Calculated properties

DD-RSH-CAM run on 2H-MoSe2, Co(Mo) center finished: distance from the Co atom to its nearest neighbour, Se (charge 0) = 2.54 Å, displacement of the Co atom from the lattice site (charge 0) = 0.11 Å, distance from the Co atom to its nearest neighbour, Se (charge -1) = 2.54 Å, displacement of the Co atom from the lattice site (charge -1) = 0.01 Å, distance from the Co atom to its nearest neighbour, Se (charge -2) = 2.54 Å, displacement of the Co atom from the lattice site (charge -2) = 0.03 Å
HSE06 run on MgZnSe2 [P-4m2, #115], Co(i) center, an ordered alloy finished: distance from the Co atom to its nearest neighbour, Se (charge +2) = 2.43 Å, distance from the Co atom to its nearest neighbour, Se (charge +1) = 2.33 Å